DFT results

Compound  System  Theory  Remark  Isotropic ¹¹¹Cd hyperfine coupling a [MHz]  Axial ¹¹¹Cd hyperfine coupling b (A∥ = a + 2b) [MHz]
diamond cubic silicon  Cd_{Si}, charge +1, spin 3/2, about Td symmetry, nucleus: Cd with 4 Si at 2.58 Å, part of the defect and with the most spin  DD-PBE0 on HSE06 geometries  the isotropic part lacks core polarization  126  0.00